{"formula": "polar-face SiO2/4H-SiC interface model 4", "case": "C atom (bonded to 1 C at 1.65 Å and 3 Si at 1.88 to 1.95 Å; 1.2 Å from the defect's centre; 1.3 Å into the 4H-SiC from the interface at the Si face (0001) of 4H-SiC) at a regular C-C bond with added 2 H (charge +2; 0.1 Å into the 4H-SiC from the interface at the Si face (0001) of 4H-SiC) in a stack", "xc": "PBEsol ΔSCF on HSE06 geometries", "remark": "atoms' shifts narrowly missed their lab check; one small model of the interface; a bond of the stack has broken; the named bond stays whole, and another breaks", "shift in the carbon 1s core-electron binding energy from its mean inside the pristine 4H-SiC [eV]": 1.72, "C 1s ΔBE (initial-state part, ref. mean BE inside 4H-SiC without the defect) [eV]": 1.67, "final-state contribution to the C 1s core-level shift relative to the mean line inside defect-free 4H-SiC [eV]": 0.05}
{"formula": "bare, unpassivated (10-10) AlN", "case": "C atom (bonded to 3 H and C; 2.5 Å above the adsorbate-free surface's top heavy atom) of intact adsorbed AlEt3, at a coverage of 1.08/nm²", "xc": "r2SCAN ΔSCF on r2SCAN+rVV10 geometries", "remark": "not checked against measurements; partly dissociated, with a bond stretched by over 18%; at best metastable, as a reacted form is lower", "C 1s binding energy shift relative to C bonded to 3 H and C in gas-phase AlEt3 [eV]": -0.56, "carbon 1s initial-state core-level shift relative to C bonded to 3 H and C in gaseous AlEt3 [eV]": 0.92, "carbon 1s shift, final-state (screening) part, relative to C bonded to 3 H and C in gaseous triethylaluminum [eV]": -1.48}
{"formula": "clean m-ZrO2(-111)", "case": "C atom (bonded to 3 H and Al) of intact adsorbed AlMe2Cl, at a coverage of 0.75/nm²", "xc": "HSE06 ΔSCF on r2SCAN+rVV10 geometries", "remark": "not checked against measurements", "C 1s core-electron binding energy shift (ΔCEBE) relative to C attached to 3 H and Al in an isolated (CH3)2AlCl molecule [eV]": -1.60}
{"formula": "hydroxylated α-cristobalite SiO2(101) (single silanols, 4.9 OH/nm²)", "case": "C atom (in C4H11O2Si; bonded to 2 H, O and C; one of 2 alike) of the adsorbed product of the step O-Si(OEt)3* → O-SiH(OEt)2* + MeCH=O (earlier: Si(OEt)4 binds at O-H and loses OEt as EtOH), at a coverage of 0.61/nm²", "xc": "PBEsol ΔSCF on r2SCAN+rVV10 geometries", "remark": "not checked against measurements; the product may have lower forms", "C 1s BE shift vs. the C bonded to C, O and 2 H in tetraethoxysilane vapour [eV]": 0.32}
{"formula": "bare β-Si3N4(0001)", "case": "C atom (in C11H22HfN3; bonded to H, 2 C and Hf; one of 4 alike) of reacted HfCp(NMe2)3 (split into C11H22HfN3 (on N and Si) and H (on N)), coverage 0.67 per nm²", "xc": "r2SCAN ΔSCF on r2SCAN+rVV10 geometries", "remark": "not checked against measurements; the surface is metastable, as it has a lower form; other products may be lower", "ΔEB(C 1s) vs. C bonded to H, 2 C and Hf in HfCp(NMe2)3(g) [eV]": 0.33, "initial-state part of the C 1s shift (relative to C bonded to H, 2 C and Hf in gaseous HfCp(NMe2)3) [eV]": 1.42, "C 1s final-state (relaxation) shift relative to C bonded to H, 2 C and Hf in gas-phase CpHf(NMe2)3 [eV]": -1.09}
{"formula": "clean Ru(0001) surface", "case": "C atom (bonded to O and Cr; one of 3 alike) of intact adsorbed Cr(CO)6, at a coverage of 0.99/nm²", "xc": "PBEsol ΔSCF on r2SCAN+rVV10 geometries", "remark": "not checked against measurements; at best metastable, as a reacted form is lower", "C 1s CLS with the bare substrate's work function added, vs. gaseous Cr(CO)6 (C site bonded to O and Cr) [eV]": -2.26}
{"formula": "hydroxylated α-Al2O3(0001), with 15.3 bridging OH per nm²", "case": "C atom (in a molecule with no bond to the surface; bonded to 2 O and C) of intact adsorbed tBuCOOH, coverage 0.73 per nm²", "xc": "r2SCAN ΔSCF on r2SCAN+rVV10 geometries", "remark": "not checked against measurements; less sure, as electrons probably drifted into a level that the hole pulls down", "core-level C 1s binding-energy shift (relative to C bonded to 2 O and C in gaseous tBuCOOH) [eV]": -1.47, "final-state (screening) part of the C 1s shift (relative to C bonded to 2 O and C in gaseous tBuCOOH) [eV]": -1.10}
{"formula": "Mo(110), with half a layer of O in threefold hollows (2×1)", "case": "C atom (bonded to H and 2 C, and to 2 Mo of the surface) of intact adsorbed (benzene)(1,3-cyclohexadiene)ruthenium, coverage 0.89 per nm²", "xc": "PBEsol ΔSCF on r2SCAN+rVV10 geometries", "remark": "not checked against measurements; partly dissociated, with a bond stretched by over 18%; at best metastable, as a reacted form is lower", "core-level C 1s binding-energy shift (relative to C bonded to H, 2 C and Ru in gaseous Ru(C6H6)(chd), a mean over 6 such atoms, after adding the adsorbate-free surface's work function) [eV]": -1.02}
{"formula": "bare, unpassivated (100) TiN", "case": "C atom (in C2H6N; bonded to 3 H and N; one of 2 alike) of the adsorbed product of the step W(NtBu)2(NMe2)2 → W(NtBu)2(NMe2)* + NMe2*, at a coverage of 0.86/nm²", "xc": "RPBE ΔSCF on r2SCAN+rVV10 geometries", "remark": "not checked against measurements; the product may have lower forms; the hole is probably overscreened in this small cell", "core-level C 1s binding-energy shift (relative to C bonded to 3 H and N in gaseous W(NtBu)2(NMe2)2, after adding the adsorbate-free surface's work function) [eV]": -2.32}
{"formula": "clean Ir(111) surface", "case": "C atom (bonded to N and 3 C) of intact adsorbed Ta(NtBu)(NEt2)3, at a coverage of 0.63/nm²", "xc": "PBEsol ΔSCF on r2SCAN+rVV10 geometries", "remark": "not checked against measurements", "core-level C 1s binding-energy shift (relative to C bonded to N and 3 C in gaseous Ta(NtBu)(NEt2)3, after adding the adsorbate-free surface's work function) [eV]": 0.58}
{"formula": "clean Si(100)-p(2×2) with buckled dimers", "case": "C atom (bonded to 3 H and N; one of 4 alike) of intact adsorbed Hf(NEtMe)4, at a coverage of 0.42/nm²", "xc": "HSE06 ΔSCF on r2SCAN+rVV10 geometries", "remark": "not checked against measurements", "carbon 1s core-electron binding-energy shift relative to C bonded to 3 H and N in gaseous Hf(NEtMe)4, averaged over 4 such atoms [eV]": 0.04}
{"formula": "W(110) surface with a 1/2 ML (2×1) oxygen overlayer in threefold sites", "case": "C atom (in C3H9Si; bonded to 3 H and Si; one of 3 alike) of the adsorbed product of the step SiMe3(NMe2) → SiMe3* + NMe2*, at a coverage of 0.88/nm²", "xc": "RPBE ΔSCF on r2SCAN+rVV10 geometries", "remark": "not checked against measurements; the product may have lower forms; the hole is probably overscreened in this small cell", "core-level C 1s binding-energy shift (relative to C bonded to 3 H and Si in gaseous SiMe3(NMe2), after adding the adsorbate-free surface's work function) [eV]": -0.28}
{"formula": "clean Pt(111) surface", "case": "C atom (in C2H5Zn; bonded to 3 H and C) of the adsorbed product of the step ZnEt2 → ZnEt* + Et*, at a coverage of 0.94/nm²", "xc": "PBEsol ΔSCF on r2SCAN+rVV10 geometries", "remark": "not checked against measurements; the program warned about the relaxation's electronic state; the product may have lower forms", "C 1s core-level shift vs. C bonded to 3 H and C in gaseous DEZ (adsorbate-free surface work function added) [eV]": -0.90}
{"formula": "gaseous thiophene", "case": "C atom (bonded to H, C and S; one of 2 alike), gas phase, single molecule", "xc": "CCSD(T) with a fixed core hole on r2SCAN+rVV10 geometries", "C 1s core-level shift with respect to C bound to 4 H atoms in gaseous CH4 [eV]": -0.09}
{"formula": "bare MgO(100)", "case": "C atom (in C4F5; bonded to 2 C and F; C-C 1.37 to 1.40 Å, C-F 1.42 Å) of reacted hexafluorobutadiene (split into C4F5 (on Mg and O) and F (on Mg)), coverage 0.71 per nm²", "xc": "HSE06 ΔSCF on r2SCAN+rVV10 geometries", "remark": "not checked against measurements; other products may be lower", "core-level shift of C 1s relative to C bonded to 2 C and F in gaseous C4F6 [eV]": -3.34}
{"formula": "clean CoSi2(111) with the surface stacking sequence Si/Co/Si", "case": "C atom (bonded to H and 2 C; one of 3 alike) of intact adsorbed NiCp2, at a coverage of 0.91/nm²", "xc": "RPBE ΔSCF on r2SCAN+rVV10 geometries", "remark": "not checked against measurements; partly dissociated, with a bond stretched by over 18%", "XPS chemical shift of C 1s vs. C bonded to 4 H in CH4(g) (adsorbate-free surface work function added) [eV]": -2.07}